compound  case  theory  remark  isotropic hyperfine coupling a_iso of gallium-69 [MHz]  ⁶⁹Ga hyperfine tensor eigenvalue closest to zero [MHz]  ⁶⁹Ga hyperfine tensor eigenvalue of second-largest magnitude [MHz]  largest-magnitude ⁶⁹Ga A-tensor principal component [MHz]
amorphous oxide of In and Ga in the atomic ratio 2:1  Ga atom (neighbours O at 1.82, 1.87, 1.94 and 1.99 Å; nearest metal Ga at 2.91 Å; 2.08 Å from the defect) at an O vacancy with one H 2.7 Å away (charge 0; as H on metal; the missing O was bonded to 2 In and 2 Ga; the metals nearest to the vacant site are In at 1.9 Å, Ga at 2.1 Å, In at 2.2 Å, Ga at 2.5 Å and Ga at 3.6 Å)  HSE06 on r²SCAN geometries  not checked against measurements; a learned potential made the glass; this method's Ga and In couplings were 30 to 70% too small in two measured radicals; the isotropic part lacks core polarization; this form is never the stable one in HSE06  569  537  538  631
amorphous In-Ga-Zn oxide (In:Ga:Zn = 5:1:6)  Ga atom (neighbours O at 1.85, 1.87 and 1.90 Å; nearest metal Zn at 2.78 Å; 1.83 Å from the defect) with the most spin in its sphere at an O vacancy holding one H (charge 0; as H on metal; the missing O was bonded to 1 In, 1 Ga and 1 Zn; nearest metals Zn at 1.7 Å, Ga at 1.8 Å, In at 2.3 Å, Zn at 3.4 Å and Zn at 3.5 Å)  LAK on r²SCAN geometries  not checked against measurements; a learned potential made the glass; it may ionize in a larger cell; the isotropic part lacks core polarization; this form is never the stable one in HSE06  1820  1747  1749  1965
amorphous oxide of Ga and Zn in the atomic ratio 5:1  Ga atom (neighbours O at 1.85, 1.89, 1.92, 1.93 and 2.14 Å; nearest metal Ga at 2.90 Å; 6.91 Å from the defect) at an O vacancy holding one H (charge 0; as H on metal; the missing O was bonded to 2 Ga and 1 Zn; nearest metals Ga at 1.6 Å, Zn at 2.1 Å, Ga at 2.8 Å, Ga at 3.1 Å and Ga at 3.2 Å)  HSE06 on r²SCAN geometries  not checked against measurements; a learned potential made the glass; this method's Ga and In couplings were 30 to 70% too small in two measured radicals; the isotropic part lacks core polarization; this form is never the stable one in HSE06  93.0  90.0  91.0  99.0
low-density a-InGaZnO4 (ρ = 4.75 g/cm³)  Ga atom (neighbours O at 1.84, 1.86, 1.91 and 1.94 Å; nearest metal Ga at 2.81 Å; 4.01 Å from the defect) at an O vacancy with two H 3.0 Å away (charge +1; as H2; the missing O was bonded to 1 Ga and 2 Zn; the metals nearest to the vacant site are Ga at 1.8 Å, Zn at 2.6 Å, Zn at 2.8 Å, In at 3.1 Å and Ga at 3.7 Å)  HSE06 on r²SCAN geometries  not checked against measurements; a learned potential made the glass; the structure isn't a minimum in HSE06; this method's Ga and In couplings were 30 to 70% too small in two measured radicals; the isotropic part lacks core polarization; this form is never the stable one in HSE06  33.4  32.1  33.2  35.1